According to HSE06, the BaO5RhSr2 (0 1 0) surface (space group Immm) (8.9 Å thick film) has a calculated electronic band gap of 0.0 eV.

According to BEEF-vdW, the (001) surface of Zr2BN (space group Cmcm) (9.5 Å film) has a calculated electronic band gap of 0.0 eV.

At the LDA level, Ba2In (space group Pnma) shows a calculated electronic band gap of 0.0 eV.

According to BEEF-vdW, PtCoGe (space group P3m1) has a calculated electronic band gap of 0.0 eV.

According to vdW-DF2, the Ni5O8 (1 0 0) surface (space group C2/m) (4.5 Å thick film) (remark: not the ground state) has a calculated electronic band gap of 0.7 eV.

According to optB88-vdW, RhSr2 (space group Fm-3m) has a calculated electronic band gap of 0.0 eV.

At the HSE06 level, the AlNiSc (10-10) surface (space group P-62m) (5.9 Å thick film) shows a calculated electronic band gap of 0.0 eV.

According to TPSS, B2TaV (space group Pm) has a calculated electronic band gap of 0.0 eV.

At the HSE06 level, As3B4Ge4PSi4 (space group P2) shows a calculated electronic band gap of 0.6 eV.

At the HSE06 level, N3TaZr (space group Pnma) shows a calculated electronic band gap of 0.5 eV.

At the mBEEF level, a 2D sheet of MoSe4Sn (space group Cm) (thickness 1 layer) shows a calculated electronic band gap of 0.0 eV.

According to HSE06, the Al2BGaN4 (1 0 0) surface (space group I-4) (10.6 Å thick film) (remark: doubtful: a missing or small moment may come from starting with too little spin, or none) has a calculated electronic band gap of 0.5 eV.

According to HSE06, the NiScSn (10-10) surface (space group P-62m) (6.2 Å thick film) has a calculated electronic band gap of 0.0 eV.

At the r2SCAN+SOC level, Hf2Ir3Mg (space group P4/mmm) shows a calculated electronic band gap of 0.0 eV.

According to HSE06, a (010) slab of C6Hf5Ta (film thickness ~15 Å, {110}-oriented with respect to the parent cubic axes) has a calculated electronic band gap of 0.0 eV.

At the r²SCAN level, the Ir4Mg (1 1 0) surface (space group I4/m) (8.6 Å thick film) shows a calculated electronic band gap of 0.0 eV.

At the HSE06 level, strontium trisulfide (space group Aea2) shows a calculated electronic band gap of 2.1 eV.

At the PBEsol+DMFT level, the O4VZn2 (1 0 0) surface (space group C2/m) (10.2 Å thick film) shows a calculated electronic band gap of 0.6 eV.

At the N12 level, a 2D sheet of SiSnTe3 (space group P-31m) (thickness 1 layer) shows a calculated electronic band gap of 0.0 eV.

At the HSE06 level, the AlMgY4Zn2 (10-10) surface (space group R-3m) (4.4 Å thick film) shows a calculated electronic band gap of 0.0 eV.

At the HSE12s level, the CaIrRuSi2 (1 0 0) surface (space group I-4m2) (6.2 Å thick film) shows a calculated electronic band gap of 0.0 eV.

According to r2SCAN+SOC, the cerium disulfide (1 0 0) surface (space group P4/nmm) (4.0 Å thick film) has a calculated electronic band gap of 1.3 eV.

At the HSE06 level, CsSe2Tl (space group I4/mcm) shows a calculated electronic band gap of 2.0 eV.

According to HSE06, the Ga6La2Ni (1 1 0) surface (space group Fm-3m) (12.5 Å thick film) has a calculated electronic band gap of 0.0 eV.